* reaction Rh(cod)(Cp)* → Rh(cod)* + (Cp)* on Rh(211) precovered with 7.3 CO per nm², 1.78 nm² cell, cod: 1,5-cyclooctadiene: rev-vdW-DF2 rhodium-carbon distance in the activated complex (bond being broken) 2.31 Å, ν‡ (magnitude of the imaginary frequency, fixed slab) 61 cm-1, net Bader charge of the adsorbate at the transition state 0.53 e, ZPE correction to E<sub>a</sub>,fwd 0.02 eV